Computed values

| Crystal | Case | Theory | Remark | Result |
|---|---|---|---|---|
| SiHF3* → SiHF2* + F* on Ru(0001) | - | RPBE//rev-vdW-DF2 | not checked against measurements | ΔE_r (each adsorbed species calculated separately) -0.26 eV |
| reaction Al(N(CH3)3)* → Al* + N(CH3)3* on Rh(111) precovered with 11.9 AlF per nm² | 1.01 nm² of surface per periodic cell | r2SCAN+rVV10//rev-vdW-DF2 | this method puts whole depositions too far uphill; the layer rearranges into a higher form than its reference, and a lower one may exist; the search may have missed a lower arrangement of the layer; the slab's lower magnetic state isn't used | ΔE_r (each adsorbed species calculated separately) 0.16 eV |
| surface reaction CCCC(ads) → CCC(ads) + C(ads) on Ni-terminated δ-Ni2Si(100) (indexed with b < a < c) | - | optB88-vdW//rev-vdW-DF2 | not checked against measurements | ΔE_r (each adsorbed species calculated separately) 0.94 eV |
| reaction Mo(CH2CHCH2)(Cp)* → Mo(Cp)* + CH2CHCH2* on Mo(321) | - | optB88-vdW//rev-vdW-DF2 | this method puts whole depositions too far uphill | ΔE_r (each adsorbed species calculated separately) -0.10 eV |
| α-cristobalite SiO2(101) with 4.9 Si-H per nm² | reaction HfCl4 → HfCl3* + Cl* (opening one of the surface's Si-O bonds), 1.63 nm² cell | r2SCAN+rVV10 | not checked against measurements | reaction energy before product desorption, relative to the separated reactants 0.64 eV |
| cleavage of iodine from surface-bound AlH(CH3)2I, with AlH(CH3)2 and I both staying adsorbed, on Al3Ti(110) terminated by aluminum | - | RPBE//rev-vdW-DF2 | this method puts whole depositions too far uphill; a bond is so stretched that an adsorbate may be little more than its pieces | ΔE_r (each adsorbed species calculated separately) -0.17 eV |
| bare W(110) slab | reaction SiH2I2 → SiH2I* + I* at a full inhibitor layer of butanethiol (bound by BuSH → C4H9* + S* + ½ H2; 2.7 per nm²), cell footprint 1.48 nm² | rev-vdW-DF2//r2SCAN+rVV10 | not checked against measurements; other bonds change too; the inhibitors move aside, over an unknown barrier | reaction energy before product desorption, relative to the separated reactants -2.94 eV |
| reaction cyclo[CH(Si)CHCHCHCH]* → (Cp)* + Si* on Si-terminated C49-TiSi2(021) (axes a < c < b) | - | r2SCAN+rVV10//rev-vdW-DF2 | not checked against measurements | ΔE_r (each adsorbed species calculated separately) 0.07 eV |
| amorphous Si3N4 film surface with NH2 and NH site densities of 4.3 and 4.3 nm⁻², respectively | reaction [C5H7O2]* + HfCp(OMe)3 → OMe* + [C5H7O2]Hf(C5H5)(OMe)2 (HfCp(OMe)3 = (cyclopentadienyl)trimethoxohafnium) at a full inhibitor layer of acetylacetone (enol) (bound by Hacac + NH2* → C5H7O2* + NH3; 3.4 per nm²), less one molecule per cell,, cell footprint 1.16 nm² | rev-vdW-DF2//r2SCAN+rVV10 | not checked against measurements; its edge-sharing tetrahedra may be unusually reactive; one patch of a glass that a learned potential made; the slab has a lower form | reaction energy before product desorption, relative to the separated reactants -1.60 eV; ΔE_r for non-interacting reactants going to non-interacting products -0.56 eV |
| Si(100)-(2×1), with one F on each dimer atom | etch step (*Si)2CF2 + F2(g) → (*Si)CF3 + *SiF (F2 breaking the C-Si back bond; once the site has reacted with 1 F2; C in place of the reacting Si atom), 1.18 nm² cell | rev-vdW-DF2//r2SCAN+rVV10 | not checked against measurements | product energy relative to the separated reactants -5.56 eV; net energy change from non-interacting reactants to product at the preferred site among those tested -6.06 eV |
| elementary step AlH3* → AlH2* + H* at the Al/Rh-terminated (110) surface of RhAl | - | optB88-vdW//rev-vdW-DF2 | this method puts whole depositions too far uphill | ΔE_r (each adsorbed species calculated separately) -0.11 eV |
| a-TiO2 with a surface OH coverage of 4.1 per nm² | reaction O-H* + MoF6 → O-MoF5* + HF (with that O pulled off the surface in the product's settled form), cell footprint 1.46 nm² | HSE06-D3(BJ)//r2SCAN+rVV10 | not checked against measurements; one patch of a glass that a learned potential made | reaction energy before product desorption, relative to the separated reactants -0.37 eV; ΔE_r for non-interacting reactants going to non-interacting products 0.01 eV; reaction energy including product desorption, relative to the separated reactants, with the surface annealed -1.00 eV; byproduct desorption energy, E_des 0.39 eV |
| the reaction CH3NC(CH3)O* + O* → CH3C(O)NCH2* + OH* on Ir(111) | - | rev-vdW-DF2 | not checked against measurements | ΔE_r (each adsorbed species calculated separately) 0.18 eV |
| CHCHCHCHCHCHCCH* → CHCHCHCHCHCHCC* + H* on Cu(111) | - | r2SCAN+rVV10//rev-vdW-DF2 | not checked against measurements | ΔE_r (each adsorbed species calculated separately) 0.13 eV |
| F-terminated β-Ga2O3(010) (11.6 F/nm²) | ligand transfer F* + AlCl(CH3)2 → Cl* + AlF(CH3)2, which hands Cl to a top Ga atom (originally bonded to 3 F and 2 O; already with 2 Cl in place of as many F), simulation cell with a 1.37 nm² cross-section parallel to the surface | RPBE//r2SCAN+rVV10 | not checked against measurements; other bonds change too; the surface is metastable, as it has a lower form | energy of the adsorbed products relative to the separated reactants, before desorption -0.25 eV |
| the reaction Ti(NH)Cl2* → TiNCl2* + H* on N/Ti-terminated TiN(100) | - | r2SCAN+rVV10//rev-vdW-DF2 | this method puts whole depositions too far uphill | ΔE_r (each adsorbed species calculated separately) 0.55 eV |
| bare InP(110) | reaction Al (adatom) + In (top layer) → Al (top layer) + In (adatom) (an adatom's exchange into the top layer), cell cross-section 1.47 nm² parallel to the surface | HSE06-D3(BJ)//r2SCAN+rVV10 | not checked against measurements | reaction energy -0.97 eV; ΔE_r (product at best site found) -1.03 eV |
| CCCHCCC* dissociation into CCHCC* and C2* on the Al/Ir-terminated IrAl(110) surface | - | rev-vdW-DF2 | not checked against measurements | ΔE_r (each adsorbed species calculated separately) 0.08 eV |
| reaction cyclo[CH(SiCl)CHCHCHCH]* → cyclo[CH(Si)CHCHCHCH]* + Cl* on Si-terminated hexagonal MoSi2(10-11) | - | r2SCAN+rVV10//rev-vdW-DF2 | not checked against measurements | ΔE_r (each adsorbed species calculated separately) -0.61 eV |
| cleavage of hydrogen from surface-bound CH3CH, with CH3C and H both staying adsorbed, on Mo3Si(110) terminated by silicon | - | rev-vdW-DF2 | not checked against measurements | ΔE_r (each adsorbed species calculated separately) 0.23 eV |
| SiOCN (amorphous, 11 at% H, model formula Si40O40N18C10H14) | reaction Si-N + NH3 → Si-NH2 + H-N of one molecule with one Si-N bond, mean value for 3 representative bonds | r2SCAN on r2SCAN+rVV10 geometries | the same calculation in r2SCAN+rVV10 missed its lab check on reaction energies; the glass is a bond-switching model; at some sites the attacked bond doesn't fully break | reaction energy ΔE referenced to the isolated molecule and the bare glass, negative if favorable 1.71 eV |
| CH3Cl* → CH3* + Cl* on the Mo/N-terminated β-Mo2N(001) surface | - | optB88-vdW//rev-vdW-DF2 | not checked against measurements | ΔE_r (each adsorbed species calculated separately) -1.85 eV |
| Ni(CH3CH(CH3)NCHCHNC(CH3)CH3)* → Ni* + CH3CH(CH3)NCHCHNC(CH3)CH3* over the Al/Ni-terminated NiAl (110) surface | - | rev-vdW-DF2 | this method puts whole depositions too far uphill | ΔE_r (each adsorbed species calculated separately) 0.26 eV |
| the reaction AlH2F* → AlH2* + F* on Al-terminated γ-TiAl(110) | - | rev-vdW-DF2 | this method puts whole depositions too far uphill; a bond is so stretched that an adsorbate may be little more than its pieces | ΔE_r (each adsorbed species calculated separately) 0.48 eV |
| a-InGaZnO4 with a surface OH coverage of 6.9 per nm² | reaction HfCl4 → HfCl3* + Cl* at a full inhibitor layer of (dimethylamino)trimethylsilane (bound by SiMe3(NMe2) + H* → SiC3H9* + C2H7N; 3.4 per nm²), less one molecule per cell,, cell footprint 1.16 nm² | ωB97M-V//r2SCAN+rVV10 | not checked against measurements; one patch of a glass that a learned potential made; the slab has a lower form | reaction energy before product desorption, relative to the separated reactants -2.18 eV |